DFT results

Ba2Bi2Ge (P21/c) / r2SCAN+rVV10 / V/N 37.8 A^3/atom
GaMg12Pd6 (R-3) / r2SCAN meta-GGA / Re εr at 633 nm wavelength -13 / imaginary permittivity ε″ at 633 nm 12